Simulation summary

crystal  system  theory  remark  result
free-standing HfO$_{2}$ slab (parent phase: polar orthorhombic Pca21, orientation: (111), cation layers: 8)  c as the polar axis, unpassivated  one-shot HSE06 on r²SCAN+rVV10 orbitals and geometries  not checked against measurements; the k-mesh can miss a band edge  ionisation potential at the positive polar surface 4.32 eV; ionization potential (IP) of the negative polar face 7.99 eV; EA of the positively polarized surface 1.77 eV; E$_{vac}$ − E$_{CBM}$ at the negative polar face 5.45 eV; calculated energy band gap (counting any surface states) 2.55 eV
slab model of the monoclinic Hf$_{0.5}$Zr$_{0.5}$O$_{2}$ (110) surface (P21/c, free-standing, 8 cation layers)  alternating Hf/Zr atomic layers, clean surfaces  HSE06 on r²SCAN+rVV10 geometries  not checked against measurements; the k-mesh can miss a band edge  E$_{vac}$ − E$_{VBM}$ at the surface with the higher E$_{vac}$ 6.64 eV; ionisation energy I measured to the lower of the slab's two vacuum levels 6.62 eV; electron affinity (E$_{vac}$ − E$_{C}$), higher-E$_{vac}$ face 1.56 eV; electron affinity of the surface with the lower vacuum level 1.53 eV; calculated energy band gap (counting any surface states) 5.09 eV
a free-standing (-111) film of 5 cation layers cut from monoclinic (P21/c) ZrO2  with 1 × (O replaced by 2 Cl) on each face per 44 Å² cell  one-shot HSE06 on r²SCAN+rVV10 orbitals and geometries  not checked against measurements; the k-mesh can miss a band edge  two-surface average ionization energy (IE) 8.28 eV; electron affinity E$_{vac}$ − E$_{C}$ (avg. of both sides) 3.42 eV; calculated energy band gap (counting any surface states) 4.86 eV
2-cation-layer unsupported (001) slab of anatase TiO$_{2}$ (space group I41/amd)  pristine surface  r²SCAN+rVV10  the same calculation in HSE06 missed its lab check; the k-mesh can miss a band edge  ionization energy from the bulk VBM averaged over both surfaces 6.65 eV
a free-standing (100) film of 8 cation layers cut from rock salt (Fm-3m) MgO  2×2 cell, with 4 HF taken up on each face per 35 Å² cell  r²SCAN+rVV10  not checked against measurements; it may have no barrier to the lower form; sensitive to the arrangement of H; only metastable; the k-mesh can miss a band edge  E$_{vac}$ − E$_{VBM}$ at the surface with the higher E$_{vac}$ 8.72 eV; ionisation energy I measured to the lower of the slab's two vacuum levels 6.35 eV; electron affinity (E$_{vac}$ − E$_{C}$), higher-E$_{vac}$ face 3.62 eV; electron affinity of the surface with the lower vacuum level 1.25 eV; calculated energy band gap (counting any surface states) 5.10 eV